[HSE06] In2SnTe (No. 31): computed VBM–CBM gap = 0.00 eV
[vdW-DF2] Y4In2O (No. 11): electronic density of states near the Fermi level (within about 0.4 eV) = 0.715 states/eV per atom
[MACE-MPA-0 (machine-learned potential)] Y2Co6Al3B (No. 187): Hill-averaged shear modulus G_H = 61.21 GPa, Young's modulus (Voigt–Reuss–Hill average) = 157.0 GPa, C11 = 180.9 GPa, C12 = 66.03 GPa, C13 = 94.52 GPa, C33 = 230.6 GPa
[HSE06] Ag7Pb3 (No. 12), P = 10 GPa: electronic density of states near the Fermi level (within about 0.2 eV) = 0.253 states/eV per atom
[MACE-MPA-0 (machine-learned potential)] V3WSi2C6 (No. 156), ordered, space group P3m1, 0% unlike pairs: cell volume per atom = 11.4 Å³ per atom
[PBEsol] Ir2Co5 (No. 166): spin polarisation near the Fermi level = -25.07 %, highest spin moment of any atom = 1.711 μ_B
[MACE-MPA-0 (machine-learned potential)] Pt3FePdNi3 (No. 99): softest optical mode frequency at q = 0 (negative if unstable) = 52.69 cm-1
[LDA (VWN)] Y2SSe2 (R3m): directional harmonic mean hole mass ⟨1/m_h*⟩⁻¹ = 0.965 mₑ